First-principles data

SnGeSi4 (P3m1), neutral Si vacancy (site 7 of 8), 36-atom cell, from the pure elements by DFT-PBEsol => defect formation energy 0.96 eV